Compound  Symmetry  Case  Functional  Remark  Result
Cu2Ni3La  P6/mmm  (0001) plane strained biaxially by +1.2%  HISS  -  volume per atom 14.8 Å³ per atom
InAgTe2O8  C2/m  -  DFT (PBEsol)  without LO-TO splitting  ω_max(Γ) 791 cm^-1
SnZnCdSe4  I-4  +2% biaxial strain in (001), no Poisson relaxation  DFT (r2SCAN)  doubtful  ε(0) 10.5
Co2RuFeZr2Sc2  I4mm  (001) plane strained biaxially by -1.2%  DFT (r2SCAN)  -  DOS within ~0.2 eV of EF 0.381 states/eV per atom; strain energy 4.958 meV/atom; mean in-plane stress (negative in compression) -4.147 GPa